## YAgAu in P4/nmm
r²SCAN results
partial DOS of Y 4d states at EF per eV and Y atom: 0.54
partial DOS of Ag 4d states at EF per eV and Ag atom: 0.019
partial DOS of Au 5d states at EF per eV and Au atom: 0.032